Simulation summary

With HISS, we obtain for cubic Mn2FeSi (F-43m) (remark: not the ground state; doubtful: the cell isn't fully relaxed) a calculated energy gap of 0.00 eV.
With r²SCAN, we obtain for monoclinic AgPbBr2Cl (Pm) a calculated energy gap of 3.08 eV.
Calculations on HfZr3Mo6Cr2 (R3m) with GGA-PBEsol yield a calculated energy gap of 0.00 eV.
With HSEsol+SOC, we obtain for monoclinic Ba2Sr2CaO5 (Cm) a calculated energy gap of 3.66 eV.
With GGA-PBEsol, we obtain for tetragonal In5As4Sb (I-4) (under +1.2% shear between [001] and [110]) a calculated energy gap of 0.00 eV.
Calculations on tetragonal Y2ZnIn (P4/mmm) (-1.2% strain applied along the [001] axis) with HSE06 yield a calculated energy gap of 0.00 eV.
Calculations on rhombohedral BaTiO3 (R3m) (+0.75% uniaxial strain along [11-20]) with BEEF-vdW yield a calculated energy gap of 2.54 eV. When unstrained BaTiO3 (tetragonal, P4mm) is measured, the band gap is 3.2 eV (approximate).
Calculations on hexagonal AgF (P6_3/mmc) with HISS (remark: doubtful: it relaxed to a cell whose proportions differ from the given one's by over 8%) yield a calculated energy gap of 2.45 eV. Measurements on AgF (rocksalt, Fm-3m) find a band gap of 2.8 eV (indirect).
Calculations on solid hydrogen peroxide (HO) (P4_12_12) (under an applied pressure of 8 GPa) with HSE06+D3 yield a calculated energy gap of 7.44 eV.
Calculations on tetragonal WPt2Cu (P4/mmm) (under biaxial strain of -0.75% in the (100) plane) with GGA-PBEsol yield a calculated energy gap of 0.00 eV.
Calculations on Sr4N2ClI (R-3m) with r²SCAN yield a calculated energy gap of 2.24 eV.
With HSE06, we obtain for orthorhombic Rh5Ge3 (Cmmm) (with the lattice vectors of Rh5Sn3) a calculated energy gap of 0.00 eV. Experiment gives unstrained Rh5Ge3 (Pbam) a band gap of 0 eV (a metal, no gap).
With HSE06, we obtain for tetragonal EuCa3Zn2 (P4mm) a calculated energy gap of 0.00 eV.
Calculations on rhombohedral Y6BiO12 (R-3) (-2.4% [0001] uniaxial strain, lateral dimensions fixed) with r2SCAN-L yield a calculated energy gap of 0.00 eV.
With HSE06, we obtain for orthorhombic HfTi2SiO8 (Cmm2) (under an applied pressure of 6 GPa) a calculated energy gap of 3.44 eV.
With v2-sregTM, we obtain for cubic Ba3InO (Pm-3m) a calculated energy gap of 0.00 eV.
Calculations on beta-Si3N4 (+2% [0001] uniaxial strain, lateral dimensions fixed) with HSE06 yield a calculated energy gap of 5.37 eV. Measurements on unstrained Si3N4 (amorphous) find a band gap of 5.0 eV (approximate value).
Calculations on tetragonal Ca3Ga2O6 (I4/mmm) (under an applied pressure of 3 GPa) with DD-r2SCANH yield a calculated energy gap of 4.71 eV.
Calculations on Sc4In2YN7 (R3m) with BEEF-vdW yield a calculated energy gap of 0.83 eV.
Calculations on tetragonal ScAlN2 (P4/nmm) with RS-DDH yield a calculated energy gap of 1.28 eV.
With HSE12s, we obtain for monoclinic BiTe2 (C2/m) a calculated energy gap of 0.31 eV.
Calculations on hexagonal Sn2CGe (P6_3mc) (under biaxial strain of -2.4% in the (10-10) plane) with HSE06 yield a calculated energy gap of 0.00 eV.
Calculations on α-NaFeO2 with LAK (remark: not the ground state) yield a calculated energy gap of 1.19 eV.
With DD-RSH-CAM+SOC, we obtain for monoclinic CaP2O6 (C2/m) a calculated energy gap of 9.77 eV.